Simulation summary

Formula & Symmetry & System & Method & Result \\
\hline
orthorhombic CuAuTe & No. 63 & (010) surface, 17.7 Å thin film & MACE-MPA-0 (machine-learned potential) & surface energy γ 0.19 J/m2 \\
monoclinic Sc2AlN3 & No. 12 & (100) surface, 9.2 Å thin film & LDA & surface energy γ 3.25 J/m2 \\
Mg4Ag5Cd & P4/mmm & In substituting for Mg (site 1 of 2), 6.25% In & PBE & density of states within about 0.4 eV of the Fermi energy 0.265 states/eV per atom \\
TiSnS4 & C2/m & - & LDA & calculated VBM–CBM gap 0.00 eV \\